MgO in Fm-3m, C on O's site, net spin 3 μB at charge +1 and 2 μB at charge 0
functional: DD-r²SCAN
remark: such values missed their lab check
emission FWHM at 0 K for hole capture in charge state 0: 0.69 eV

polar orthorhombic hafnium oxide in Pca2₁, orthorhombic, In incorporated on the Hf sublattice, total magnetic moment 2 μB for q = +1 and 1 μB for q = 0
functional: HISS
remark: the same atoms are lower as another defect; such values missed their lab check
full width at half maximum of the emission band at 0 K for electron capture at charge +1: 0.56 eV